At the r²SCAN level, the Cd_Mg defect in tetragonal MgRh2Pt [P4/mmm, #123] (1/8 substitution) shows a D(E) averaged from about 0.4 eV below to about 0.4 eV above E_F of 0.799 states/eV per atom. According to r²SCAN, the V_Ba^{×} defect in tetragonal BaPtIn5 [P4/mmm, #123] (calculated in a cell of 28 atoms) has a D(E) averaged from about 0.4 eV below to about 0.4 eV above E_F of 0.382 states/eV per atom. According to GGA-PBEsol, monoclinic ZrTaC [P2/m, #10] has a D(E) averaged from about 0.4 eV below to about 0.4 eV above E_F of 0.669 states/eV per atom and an enthalpy of mixing ΔH_mix from the P-3m1 end members Zr2C and Ta2C of 41.23 meV atom⁻¹. According to r²SCAN, Ag3Cu4 [R3] has a D(E) averaged from about 0.4 eV below to about 0.4 eV above E_F of 0.275 states/eV per atom. At the GGA-PBEsol level, the Eu_Ba defect in rhombohedral BaLaTe2 [R3m, #160] (1/7 substitution) shows a D(E) averaged from about 0.4 eV below to about 0.4 eV above E_F of 0.656 states/eV per atom, a spin polarization near E_F of 17.42 %, a total spin magnetic moment of the cell of 7.42 μB and a largest single-site spin moment (m_max) of 6.929 μB. According to r²SCAN+SOC, the Si_Sn^{×} defect in trigonal SnGeSi [P-3m1, #164] (calculated in a cell of 24 atoms) has a D(E) averaged from about 0.4 eV below to about 0.4 eV above E_F of 0.160 states/eV per atom. According to GGA-PBEsol, a neutral Ge vacancy (next to 1 Ge, 3 Pd and 5 Zr) in Zr2PdGe2 [C2/m] (30-atom cell) has a D(E) averaged from about 0.4 eV below to about 0.4 eV above E_F of 0.532 states/eV per atom. At the r²SCAN+D4 level, the Zn_Sr^{×} defect (7-fold site) in triclinic Sr3Zn3Al [P-1, #2] (calculated in a cell of 28 atoms) shows a D(E) averaged from about 0.4 eV below to about 0.4 eV above E_F of 0.609 states/eV per atom. According to HSE06, the In_Zr^{×} defect in tetragonal Zr4Au3In [P4/mmm, #123] (calculated in a cell of 32 atoms) has a D(E) averaged from about 0.4 eV below to about 0.4 eV above E_F of 0.742 states/eV per atom. According to HSE06, the Ge_Sn defect in tetragonal TiV5Sn2 [P-4m2, #115] (1/8 substitution) has a D(E) averaged from about 0.4 eV below to about 0.4 eV above E_F of 0.794 states/eV per atom. At the HSE12 level, N substituting for O in La2Y2Ge2O [I4/mmm] (1 in 5) (remark: doubtful: the average over energy may be far from the value at the Fermi level itself, and can even change the other way) shows a D(E) averaged from about 0.4 eV below to about 0.4 eV above E_F of 0.567 states/eV per atom. According to GGA-PBEsol, orthorhombic CSi4 [Imm2, #44] has a D(E) averaged from about 0.4 eV below to about 0.4 eV above E_F of 0.088 states/eV per atom. According to rev-vdW-DF2, hexagonal TaW3S2Se6 [P-6m2, #187] has a D(E) averaged from about 0.4 eV below to about 0.4 eV above E_F of 0.180 states/eV per atom. At the HSE12 level, Cr substituting for Fe in hexagonal FeGe [P6/mmm] (1 in 18) shows a D(E) averaged from about 0.4 eV below to about 0.4 eV above E_F of 0.274 states/eV per atom, a spin polarization near E_F of 11.88 % and a largest single-site spin moment (m_max) of 2.852 μB. At the HSE06 level, the V_Cl^{×} defect (site 2 of 3) in monoclinic La4InCl5 [C2/m, #12] (calculated in a cell of 30 atoms) shows a D(E) averaged from about 0.4 eV below to about 0.4 eV above E_F of 0.415 states/eV per atom. At the HSE06 level, monoclinic barium iridate [C2/c, #15] shows a D(E) averaged from about 0.4 eV below to about 0.4 eV above E_F of 0.391 states/eV per atom. At the r²SCAN level, YTiPt6 [P4/mmm] shows a D(E) averaged from about 0.4 eV below to about 0.4 eV above E_F of 0.466 states/eV per atom. According to HSE06, a neutral Ca vacancy (site 2 of 2) in SrCa2YSe4 [P2/m] (32-atom cell) has a D(E) averaged from about 0.4 eV below to about 0.4 eV above E_F of 0.186 states/eV per atom. According to optB88-vdW, monoclinic Sr2Au2Ge3 [P2_1/m, #11] has a D(E) averaged from about 0.4 eV below to about 0.4 eV above E_F of 0.349 states/eV per atom. At the LDA level, the Zn_In^{×} defect in cubic ZrRhZnIn [F-43m, #216] (calculated in a cell of 32 atoms) shows a D(E) averaged from about 0.4 eV below to about 0.4 eV above E_F of 0.459 states/eV per atom. At the TM level, orthorhombic CoNi3Cu2Al6 [Amm2, #38] shows a D(E) averaged from about 0.4 eV below to about 0.4 eV above E_F of 0.394 states/eV per atom. At the r²SCAN+SOC level, monoclinic ScHf2Zn9 [C2/m, #12] shows a D(E) averaged from about 0.4 eV below to about 0.4 eV above E_F of 0.583 states/eV per atom. At the HSE06 level, Si substituting for Cu in infinite-layer SrCuO2 [P4/mmm] (1 in 8) (remark: doubtful: the cell isn't fully relaxed) shows a D(E) averaged from about 0.4 eV below to about 0.4 eV above E_F of 0.161 states/eV per atom. At the SG4 level, a neutral Yb vacancy (12-fold site) in YbSi3 [I4/mmm] (64-atom cell) (remark: doubtful) shows a D(E) averaged from about 0.4 eV below to about 0.4 eV above E_F of 0.348 states/eV per atom. At the rVV10 level, the S_Te defect in monoclinic Hf3TiSe6Te2 [P2/m, #10] (1/4 substitution) (remark: doubtful: the cells may differ in a second way, such as a distortion that only some of them made, so their differences needn't come from the stated change) shows a D(E) averaged from about 0.4 eV below to about 0.4 eV above E_F of 0.278 states/eV per atom. At the GGA-PBEsol level, orthorhombic Mn2CoB2 [Cmmm, #65] shows a D(E) averaged from about 0.4 eV below to about 0.4 eV above E_F of 0.785 states/eV per atom, a spin polarization near E_F of -0.77 % and a largest single-site spin moment (m_max) of 1.756 μB. At the WC level, LaCu4In [Cmmm] shows a D(E) averaged from about 0.4 eV below to about 0.4 eV above E_F of 0.538 states/eV per atom. At the rMS-RPBEl level, CaNi4Sb2 [P42/mnm] shows a D(E) averaged from about 0.4 eV below to about 0.4 eV above E_F of 0.858 states/eV per atom. At the OFR2 level, the V_In^{×} defect (4-fold site) in trigonal In2AlN2As [P3m1, #156] (calculated in a cell of 24 atoms) shows a D(E) averaged from about 0.4 eV below to about 0.4 eV above E_F of 0.384 states/eV per atom. According to HSE12s, the Pd_Ag defect in orthorhombic Ba5Ag2Sn [Fmmm, #69] (1/8 substitution) has a D(E) averaged from about 0.4 eV below to about 0.4 eV above E_F of 0.790 states/eV per atom. At the LDA level, tetragonal CaInN [P4/nmm, #129] shows a D(E) averaged from about 0.4 eV below to about 0.4 eV above E_F of 0.155 states/eV per atom. At the r²SCAN level, the Au_Pt defect (site 7 of 7) in monoclinic Pt7NiSi8 [Pm, #6] (1/14 substitution) shows a D(E) averaged from about 0.4 eV below to about 0.4 eV above E_F of 0.266 states/eV per atom.